Computed values

At the r2SCAN molecular dynamics level, the recoil ejection of SiF from the surface of Si(100)-(2×1), with one Cl on each dimer atom, then modified (Cl replaced by F: 0.8 per nm²) (kick along the outward normal to the group SiF as a whole, which has 3 Si-Si bonds to the surface and whose Si lies 1.95 Å below the highest atom, 1.18 nm² cell at 0 K) (remark: not checked against measurements) shows an outward translational energy of desorbed SiF (estimated, 8.288 eV recoil) of 0.51 eV and an outward translational energy of desorbed SiF (estimated, 9.054 eV recoil) of 1.74 eV.
At the r2SCAN level, a N_{O} center in HZO (HfZrO4) in Pc (on the O site with 1 Hf + 2 Zr neighbours at a mean 2.11 Å, net spin 0 μB at charge +3 and 1 μB at charge +2, in a metastable form at charge +2) (remark: it has rearranged away from the named sites; this method missed its lab check) shows a (2+/3+) triple donor level above the valence band of 0.82 eV and a (2+/3+) triple donor level below the conduction band of 3.65 eV.